First-principles data

Task: estimate the DFT-r2SCAN result for BaCu2Sn2 (I4/mmm).
Answer: R(450 nm) 50 %, R(550 nm) 48 %, R(633 nm) 47 % and R(650 nm) 47 %

Q: What does DFT-r2SCAN give for Ca2Ag3Zn2 (C2/m)?
A: The R(450 nm) is 62 %, the R(550 nm) is 68 %, the R(633 nm) is 73 % and the R(650 nm) is 74 %.